First-principles data

r2SCAN with HSE06 band edges predicts that the As_i defect in GaAl2As3 (Cc, no. 9) (optimal growth conditions for forming the defect) (remark: further charges may be stable) has a formation energy E_f of the defect with charge +3 for a Fermi level at the top of the valence band of 2.82 eV, a formation energy E_f of the defect with charge +2 for a Fermi level at the top of the valence band of 3.04 eV, a formation energy E_f of the defect with charge +1 for a Fermi level at the top of the valence band of 3.03 eV, a formation energy E_f of the defect with charge 0 for a Fermi level at the top of the valence band of 3.70 eV and a formation energy E_f of the defect with charge -1 for a Fermi level at the top of the valence band of 4.79 eV.
DFT-HSE06 predicts that Ti2Fe2RhIrAl2(100) surface (P-4m2, no. 115) (TiFeIrAl termination above TiFeRhAl, from the bulk band edges) has an ionization potential of 4.77 eV.
DFT-r2SCAN gives KCa(NH2)3(010) surface (P2_1/c, no. 14) (H termination above KNH3) a surface relaxation Δz of the outer H atoms (relative to the slab center, outward positive) of -0.06 angstrom.
DFT-r2SCAN predicts that TaSi(011) surface (Immm, no. 71) (Si termination above Ta) has an isotropic part of the surface stress tensor (positive for tension) of 2.4 N/m.
r2SCAN+rVV10 predicts that a self-trapped hole in As2SeS2 (P21/c) (remark: no self-trapped carrier was found) has a self-trapping energy of 0.00 eV.
DFT-HSE06 gives the Cu_i defect in palladium iodate (Pbca, no. 61) a (+2/+1) charge transition level above the VBM of 0.40 eV, a (+2/+1) charge transition level below the CBM of 2.45 eV, a (+1/0) charge transition level above the VBM of 2.11 eV and a (+1/0) charge transition level below the CBM of 0.74 eV.
r2SCAN with HSE06 band edges gives the Al_Ca defect in CaAl2O(BO3)2 (R-3c, no. 167) a number of unpaired electrons in the +1 charge state of 0.00, a number of unpaired electrons in the 0 charge state of 1 and a number of unpaired electrons in the -1 charge state of 0.00.
DFT-r2SCAN predicts that Gd11Y5O24(110) surface (C2, no. 5) (GdO2 termination above O, 2 Y, O, GdO2 and GdO3 and, on the other side, YO3 termination above 2 Gd) has a mean specific surface energy of 1.26 J/m2, an E_SS − E_V (filled surface states) of 0.26 eV, a surface LUMO depth below the bulk conduction band minimum of 0.56 eV and a mean tensile surface stress averaged over in-plane directions of 0.2 N/m.
DFT-HSE06 predicts that Zn migration by the interstitial mechanism in Ge (Fd-3m) (diamond-cubic, charge +2) has a three-dimensional migration energy of 0.25 eV.
DFT-r2SCAN predicts that Zn2Ge2AsP3(001) surface (C2, no. 5) (a half-occupied layer of As termination above Zn) has a mean specific surface energy of 0.91 J/m2, a surface LUMO depth below the bulk conduction band minimum of 0.88 eV and a mean tensile surface stress averaged over in-plane directions of 2.6 N/m.
r2SCAN with HSE06 band edges predicts that the Ge_i defect in cubic magnesium germanide (optimal growth conditions for forming the defect) (remark: further charges may be stable) has a midgap formation energy of 1.99 eV.
DFT-r2SCAN predicts that MgZr2Ag(001) surface (P4mm, no. 99) (Ag termination above Zr) has a vacuum work function of 3.71 eV.
DFT-r2SCAN predicts that the (010) surface of BaLaSi2 (Cmcm) (ending in Ba over 2 Si) has a surface energy σ of 0.49 J/m2.
DFT-HSE06 predicts that the Va_Si defect in 4H-silicon carbide (remark: v_Si(-4) may not be converged; v_Si can rearrange into a lower defect; shallow levels aren't counted) has a lowest stable q of -4 e.
DFT-r2SCAN gives a random alloy of Zn0.75Mg0.25GeAs2 (I-42d) a mixing enthalpy of 5.9 meV/atom, a regular-solution interaction parameter of 0.126 eV per shared site, a volumetric mass density of 5.00 g/cc and a relative volume of mixing ΔV_mix/V_Vegard of 0.0 %.
r2SCAN+rVV10 with HSE06 band edges gives interstitial F in SrTe2F10 (C2/c) a number of unpaired electrons in the +1 charge state of 0.00, a number of unpaired electrons in the 0 charge state of 1 and a number of unpaired electrons in the -1 charge state of 0.00.